Computed values

Compound & Symmetry & Case & Functional & Remark & Result \\
\hline
Ba4SrMgN2Bi2 & Cmmm & - & r2SCAN & - & volume 31 Å³/atom \\
C32H26P2O4 & P-1 & - & rVV10 & - & shear modulus (Hill average) 5.65 GPa; Young's modulus (Hill average) 15.06 GPa; Poisson's ratio (Hill average) 0.333 \\
PbNiLuLi & F-43m & +1% biaxial strain in the (001) plane & r2SCAN & - & hole mass (harmonic mean over directions) 0.213 m_e; energy relative to the unstrained cell 1.641 meV/atom; mean in-plane stress, positive in tension 1.499 GPa \\
Pt7Co & I4/mmm & +1.6% biaxial strain in the (001) plane & r²SCAN+SOC & - & net magnetic moment 0.5 μB/atom \\
Ti4Sn3SrO12 & Amm2 & at 4 GPa & r2SCAN & - & hole mass (harmonic mean over directions) 0.641 m_e \\
GaAl6ScN8 & P3m1 & +1.2% uniaxial strain along [0001] & DD-RSH-CAM & - & calculated smallest direct gap 5.146 eV; median energy of the optical transitions 10.61 eV \\
InCo4U & F-43m & - & PBEsol & doubtful & net magnetic moment 0.1 μB/atom \\
TaTiW2 & P4/mmm & - & PBEsol & - & density of states within about 0.4 eV of the Fermi level 1.145 states/eV per atom; energy relative to the Fm-3m order 13.71 meV/atom \\
ZnHgCd4S6 & P3m1 & - & Stillinger-Weber (force field) & - & elastic constant C44 33.40 GPa; Poisson's ratio (Hill average) 0.268; longitudinal speed of sound in a polycrystal 4.758 km/s; transverse speed of sound in a polycrystal 2.677 km/s; elastic Debye temperature 307.7 K \\
NbBi2KO6 & R3 & - & LAK & - & calculated band gap 3.5 eV \\
Ag2BaSiS3Se & Cmm2 & - & PBEsol & - & hole mass (harmonic mean over directions) 0.455 m_e \\
RhSrF6 & R-3m & - & r2SCAN & - & net magnetic moment 0.1 μB/atom \\
Pt5S3Se6Te & P3m1 & +1.5% biaxial strain in the (0001) plane & HSE06+D3(BJ) & - & calculated band gap 0.0 eV \\
FeLuSi & I4/mmm & - & r2SCAN & doubtful: it relaxed to a cell whose proportions differ from the given one's by over 8% & lowest optical phonon at the zone centre (negative if imaginary) 90.72 cm⁻¹ \\
Ga3InN3Sb & Cm & on the lattice of InAl3N3Sb & HSE06 & - & density of states within about 0.2 eV of the Fermi level 0.166 states/eV per atom \\
Pb4GeTe5 & R-3m & - & r²SCAN+rVV10 & doubtful: it includes the strain energy of another functional's geometry & formation energy -0.4 eV/atom \\
Mo2W5Nb & P4_2/mmc & - & r²SCAN+rVV10 & doubtful: it includes the strain energy of another functional's geometry & energy relative to the I4/mmm order 0.762 meV/atom \\
VTaSr4N2O6 & Amm2 & - & PBEsol & doubtful & mean electron effective mass 0.97 m_e \\
ZnSr2F6 & I4/mmm & - & HSE06+BSE & - & binding energy of the lowest direct exciton 1.784 eV; energy of the lowest bright exciton 6.893 eV; onset of strong absorption (10 per μm) 6.696 eV; reflectance at 589 nm 4.872 %; refractive index at 589 nm 1.567 \\
Fe2Pt3Pd2 & C2/m & spins parallel & AM05 & - & volume 14 Å³/atom \\
InSiTe3 & P-31m & +0.5% biaxial strain in the (0001) plane & SevenNet-l3i5+D3(BJ) (machine-learned potential) & - & energy relative to the unstrained cell 0.348 meV/atom; mean in-plane stress, positive in tension 0.359 GPa \\
PtS & P4_2/m & +2.25% shear strain between [100] and [001] & PBEsol & doubtful: the gap is so narrow that the bands may be inverted & mean electron effective mass 0.79 m_e \\
Sn3ZrS5Te3 & P3m1 & at 1.5 GPa & TM & - & calculated band gap 0.0 eV \\
Al2Fe3B2 & Cmmm & - & PBEsol & - & net magnetic moment 0.3 μB/atom \\